Computed values

formula	case	theory	remark	anisotropic hyperfine constant b of ⁹³Nb (A∥ = a + 2b) [MHz]
monoclinic HfO2	Nb substitutional on Hf next to a native O interstitial, charge -2, spin 1/2, about C1 symmetry, nucleus: Nb with 8 O at 2.03 to 2.37 Å, part of the defect and with the most spin	PBEsol on HSE06 geometries	transition-metal guests' couplings missed their lab check; the orbital term is left out, and may be large	92.5